DFT results

| Crystal | Symmetry | Case | Theory | Remark | Result |
|---|---|---|---|---|---|
| HfO2 | Pca21 | W on Hf's site, charge -1, spin 3/2, about C1 symmetry, nucleus: O with 3 Hf at 2.03 to 2.12 Å, 2.79 Å from the atom with the most spin | hybrid DFT (HSE06) | the electron may be partly the host's own | p contribution to the site's PAW-sphere spin magnetisation 0.012 electrons |
| (101) face of alpha-cristobalite SiO2 carrying 4.9 hydroxyls per square nanometre as single silanols | - | O atom (in C3NiO3; bonded to C; one of 3 alike) of the adsorbed product of the step Ni(CO)4 → Ni(CO)3* + CO, coverage 0.61 per nm² | r2SCAN ΔSCF on r2SCAN+rVV10 geometries | its lab check passed, but had no case like this; the product may have lower forms | O 1s BE (vs. E_vac of the adsorbate-free surface, one-point calibration to experiment) 539.21 eV; O 1s binding energy shift relative to the substrate peak 1.24 eV; initial-state part of BE(O 1s) − BE(substrate O 1s) 1.63 eV; final-state contribution to the O 1s core-level shift relative to the substrate peak -0.39 eV |